DFT results

Crystal; System; Functional; Remark; Electronic reaction energy [eV]; Reaction free energy with each gas at 1 bar (200 °C) [eV]; Reaction free energy with each gas at 1 bar (300 °C) [eV]; Reaction free energy with each gas at 1 bar (400 °C) [eV]
TiI₄(g) + 6 SiH₂Cl₂(g) → TiSi₂(s) + 4 SiHCl₃(g) + 2 H₂(g) + 4 HI(g); -; r2SCAN+rVV10//rev-vdW-DF2; this method missed its lab check, putting depositions too far uphill; 2.57; 0.93; 0.65; 0.35
reaction 2 MoF5(g) + 10/3 (CH3)2NNH2(g) → Mo2N(s) + 10/3 CH3NCH2(g) + 7/6 N2(g) + 10 HF(g); -; rev-vdW-DF2; this method missed its lab check, putting depositions too far uphill; 1.96; -4.72; -5.96; -7.22
reaction 5 TiCpCl3(g) + 3 SiCl4(g) + 16 H2(g) → Ti5Si3(s) + 5 CpH(g) + 27 HCl(g); -; rev-vdW-DF2; this method missed its lab check, putting depositions too far uphill; 26.93; 20.83; 19.52; 18.24
reaction 2 Ni(EtCp)2(g) + 3 Al(C2H5)3(g) → Ni2Al3(s) + 4 cyclo[C(CHCH3)CHCHCHCH](g) + 9 C2H4(g) + 13/2 H2(g); -; r2SCAN+rVV10//rev-vdW-DF2; this method missed its lab check, putting depositions too far uphill; 9.88; -1.05; -2.94; -4.83
reaction Mo(C6H6)2(g) + 2/3 Si3H8(g) → MoSi2(s) + C6H6(g) + 3 C2H2(g) + 8/3 H2(g); -; optB88-vdW//rev-vdW-DF2; this method missed its lab check, putting depositions too far uphill; 3.93; 0.22; -0.47; -1.17
reaction 5 Al(CH3CH(CH2)CH3)3(g) + Ni(Me-amd)2(g) → NiAl3(s) + 2 Al(CH3CH(CH2)CH3)2(Me-amd)(g) + 11 CH3C(CH2)CH3(g) + 11/2 H2(g); Me-amd: N,N'-dimethylacetamidinate; r2SCAN+rVV10//rev-vdW-DF2; this method missed its lab check, putting depositions too far uphill; 2.85; -7.23; -9.01; -10.80
reaction 5 Mo((CH3)3CN)2(N(CH3)2)2(g) + 3 SiH4(g) → Mo5Si3(s) + 10 CH3C(CH2)CH3(g) + 20 HCN(g) + 31 H2(g); -; RPBE//rev-vdW-DF2; this method missed its lab check, putting depositions too far uphill; 32.76; -10.38; -17.81; -25.29
Co(CO)₄(g) + 6 SiH₂Cl₂(g) → CoSi₂(s) + 4 SiHCl₃(g) + 4 CO(g) + 4 H₂(g); -; optB88-vdW//rev-vdW-DF2; this method missed its lab check, putting depositions too far uphill; 0.73; -2.16; -2.68; -3.22